rVV10 run on WMoSTe3 in P3m1, neutral Cu interstitial, 24-atom cell, from the pure elements finished: energy of formation = 1.31 eV
PW91 run on Mg2TiGeO6 in R3, neutral Ge self-interstitial, 40-atom simulation cell, with respect to the elemental phases (remark: doubtful: it includes the strain energy of another functional's geometry) finished: energy of formation = 5.94 eV
DFT-PBE run on matlockite-type BaFCl in P4/nmm, neutral vacancy on the Cl sublattice, 24-atom simulation cell, with respect to the elemental phases (remark: doubtful: it includes the strain energy of another functional's geometry) finished: energy of formation = 5.37 eV
DFT-PBE run on TiTaC2 in R-3m, neutral N interstitial, 28-atom simulation cell, with respect to the elemental phases (remark: doubtful: it includes the strain energy of another functional's geometry) finished: energy of formation = 4.33 eV
SevenNet-l3i5 (machine-learned potential) run on Ta3CN2 in Pmm2, neutral C-on-N antisite (site 3 of 3), 24-atom cell, from the pure elements finished: energy of formation = 2.21 eV
PET-OMAD-S (machine-learned potential) run on TiRuIr2O8 in Cmm2, neutral N interstitial, 24-atom simulation cell, with respect to the elemental phases finished: energy of formation = 3.66 eV
DFT (LDA) run on Mg4GeSiO8 in P3m1, neutral Ge self-interstitial, 28-atom simulation cell, with respect to the elemental phases (remark: doubtful: it includes the strain energy of another functional's geometry) finished: energy of formation = 3.81 eV
DFT-PBEsol run on Sr2ScVO6 in I4/m, neutral O vacancy (6-fold site), 30-atom cell, from the pure elements finished: energy of formation = 4.02 eV
MACE-MPA-0+D3(BJ) (machine-learned potential) run on tsumoite (BiTe), neutral Te on the Bi site (site 3 of 3), supercell size: 36 atoms, chemical potential limit: Bi-rich finished: energy of formation = 0.14 eV
PET-OMat-S (machine-learned potential) run on ordered Si0.5Ge0.5 in P1, neutral Ge on the Si site (site 1 of 5), supercell size: 30 atoms, chemical potential limit: Ge-rich finished: energy of formation = 0.06 eV
DFT-r2SCAN run on AsPTe3, neutral Te on the P site in a sheet, 30-atom simulation cell, with respect to the elemental phases (remark: doubtful: it includes the strain energy of another functional's geometry) finished: energy of formation = 0.49 eV
DFT-PBEsol run on Li3Ag3Cl5Br in P3m1, neutral vacancy on the Ag sublattice (site 2 of 3), 36-atom simulation cell, with respect to the elemental phases finished: energy of formation = 0.28 eV
SevenNet-l3i5 (machine-learned potential) run on ordered Ga0.5Al0.5N in P3m1, neutral Al self-interstitial, 36-atom simulation cell, with respect to the elemental phases finished: energy of formation = 5.88 eV
MACE-MPA-0+D3(BJ) (machine-learned potential) run on ordered AlP0.5Sb0.5 in P-4m2, neutral Cu interstitial, 32-atom simulation cell, with respect to the elemental phases finished: energy of formation = 1.15 eV
revPBE run on WO3 in Pm-3m, neutral H interstitial, supercell size: 32 atoms, chemical potential limit: O-rich (remark: doubtful: it includes the strain energy of another functional's geometry) finished: energy of formation = 2.47 eV
DFT-PBEsol run on LaAlGe in I41md, neutral Al-on-Ge antisite, 30-atom cell, from the pure elements (remark: doubtful: it includes the strain energy of another functional's geometry) finished: energy of formation = 0.71 eV